First-principles data

formula  symmetry  system  functional  remark  result
Si  -  vanadium interstitial, minimum-energy configuration at every charge state  HSE06  the spin is unsure  (+1/0) charge transition level above the VBM 0.98 eV; pressure coefficient of ε(+1/0) − EV -18 meV/GPa; pressure derivative of the (+1/0) level depth below the conduction-band minimum 1 meV/GPa
gas-phase reaction cyclo[CH(CH2CH3)CH2CH2CH2CH2CH2] → cyclo[CH(CH2CH3)CH2CH2CH2CHCH] + H2  -  -  RPBE//PBE0-D3(BJ)  not checked against measurements  enthalpy of reaction at 298 K 98.4 kJ/mol
breakdown of Ti(NH3)F already adsorbed on N/Ti-terminated TiN(100) into TiF* and NH3*  -  -  r2SCAN+rVV10//rev-vdW-DF2  the same calculation in rev-vdW-DF2 missed its lab check  activation energy (Ea) relative to the adsorbed reactant state 0.61 eV
Ru  P6_3/mmc  step kink (close-packed steps, A/B alternating) on the (0001) surface, unreconstructed, from vicinal (-1 3 -2 18), kink spacing 6.7 Å, terrace width 8.4 Å, averaged over A and B steps and over Ru atoms with coordination number 8 (cutoff 3.15 Å)  PBEsol  -  z − z_bulk (z along the outward normal of the vicinal surface) -0.11 Å; average change from bulk in the lengths of bonds to neighboring atoms -1.6 %; centre of the occupied d band (εd − EF) -2.65 eV